DFT results

## LuxSc1−xVO4 (x = 0.125) (space group No. 141), disordered solid solution
r²SCAN results
mixing energy: 1.8 meV/atom
interaction parameter: 0.099 eV per shared site
density: 4.11 g/cm³
volume above Vegard's law: 0.0 %

## SixCr1−xSe2 (x = 0.625) (space group No. 14), disordered solid solution
r2SCAN+rVV10 results
mixing energy: 10.4 meV/atom
interaction parameter: 0.133 eV per shared site
net spin moment: 0.25 μB/atom
density: 4.02 g/cm³
volume above Vegard's law: 0.2 %